First-principles data

crystal  space group  case  method  remark  formation energy [eV]
TiPbO4  I41md, #109  neutral Ti vacancy (VTi), 24-atom cell, from the pure elements  r2SCAN  doubtful: the cell's symmetry or starting geometry may have kept it from a lower structure  16.33